hexagonal GaN, nearest-neighbor B(Ga)–Fᵢ pair, charge -1, C3v symmetry, local vibrational mode: the highest of 7, shared by the defect's B and F by r2SCAN => Δω_harm (¹¹B→¹⁰B at defect B) 37.4 cm⁻¹, change in harmonic vibrational frequency upon ¹⁵N labeling of one ¹⁴N located 2.16 Å from the F of the defect -0.8 cm⁻¹
polar orthorhombic HfO₂ (Pca2₁), nearest-neighbor V(O)–Hᵢ pair, charge -1, at a 4-fold site of O, C1 symmetry, local vibrational mode: the 2nd highest of 3 by r2SCAN => deuterium isotopic shift Δν in the harmonic approximation (D substituted for the defect H) -397.8 cm⁻¹, ratio of harmonic wavenumbers before and after replacing the H atom in the defect with deuterium 1.395
diamond-cubic Ge, nearest-neighbor B(Ge)–S(Ge) pair, at the measured lattice, charge +1, C3v symmetry, local vibrational mode: the 2nd highest of 2 by r2SCAN => Δω_harm (¹¹B→¹⁰B at defect B) 13.0 cm⁻¹, harmonic isotope shift for ³²S → ³⁴S at the S atom of the defect -0.2 cm⁻¹
4H-SiC, nearest-neighbor Si(C)–Ti(Si) pair, 4H polytype, charge +3, Cs symmetry, local vibrational mode: the highest of 6, in a phonon gap by r2SCAN (remark: its lab check passed, but had no case like this; the ground state's spin is unsure) => isotopic shift Δν in the harmonic approximation (³⁰Si relative to ²⁸Si at the Si atom of the defect) -2.8 cm⁻¹, isotopic shift Δω in the harmonic approximation (¹³C relative to ¹²C at a site 1.93 Å from the Si of the defect) -12.5 cm⁻¹